| crystal | symmetry | case | functional | result |
|---|---|---|---|---|
| ScGe2Sb3Te8 | Cm, no. 8 | 2D form, 2-layer slab | r²SCAN+rVV10 | calculated band gap 0.00 eV |
| AuCu3 | P6_3/mmc, no. 194 | neutral copper-site vacancy, cell size N_atoms = 24 | r²SCAN-L | density of states within about 0.4 eV of the Fermi level 0.309 states/eV per atom |
| LaPd8Cu4 | C2/m, no. 12 | neutral palladium-site vacancy (14-fold site), cell size N_atoms = 26 | rev-vdW-DF2 | density of states within about 0.4 eV of the Fermi level 0.745 states/eV per atom |
| InAlS3 | Cmc2_1, no. 36 | - | rVV10 | bulk modulus 40 GPa |